First-principles data

1. scheelite-type YVO4, (001)-oriented surface, d_slab = 8.3 Å: DFT-r2SCAN CBM depth below vacuum 4.51 eV
2. Pt3S3Te2Se, freestanding sheet: DFT-PBEsol (remark: doubtful: it includes the strain energy of another functional's geometry) enthalpy of mixing from the two-dimensional end members PtSSe and PtSTe of the same structure type -2.749 meV per atom
3. FeRu (Fd-3m), (001)-oriented surface, d_slab = 7.3 Å: DFT-PBEsol (remark: not the ground state) calculated band gap 0.00 eV
4. TaMoS2Te2 (P-6m2), Se substitutional on S (SeS), 1 of 8 replaced: DFT (LDA) N(E) within ~0.4 eV of EF 0.471 states/eV per atom
5. AuAgSn2 (P-3m1), (10-10)-oriented surface, d_slab = 14.9 Å: DFT-PBE (remark: doubtful: it includes the strain energy of another functional's geometry) specific surface energy 0.65 J/m²
6. Nb2Sn2S5Se3 (Cm): rev-vdW-DF2 calculated band gap 0.00 eV
7. Sc2SeTe2, neutral vacancy on the Sc sublattice (VSc) in a sheet, 35 atoms/cell: DFT-PBE (remark: doubtful: the moment doesn't fit the electron count, so bands are partly filled on this k-mesh) net spin magnetic moment per cell 1.996 μ_B, largest atomic spin magnetic moment 0.230 μ_B
8. zinc-blende GdO, Zr substitutional on Gd (ZrGd), 1 of 16 replaced: DFT-PBEsol energy of substitution 0.72 eV
9. TaNbN (P3m1), neutral Ta vacancy, 27-atom cell: DFT-PBEsol avg. 1NN radial relaxation around the defect (+ outward, − inward) 0.058 angstrom, maximum host-atom displacement 0.075 angstrom
10. Ta4InTe4Se4 (F-43m): DFT-r2SCAN unit-cell edge length a 11.12 angstrom, mass per unit volume 8.033 g/cc, ⟨dNN⟩ 2.609 angstrom, minimum nearest-neighbour distance 2.550 angstrom
11. scotlandite (PbSO3): DFT-PBEsol enthalpy of formation -1.34 eV/atom; vs experimental value: PbSO3 (phase not stated): formation enthalpy -669.9 kJ/mol (298 K)
12. β1-V2H, Bi substitutional on vanadium (Bi_V), 1 of 24 replaced: DFT-PBE average distance from the dopant atom to the nearest neighboring atom 2.759 angstrom, relative change in volume per atom 4.748 %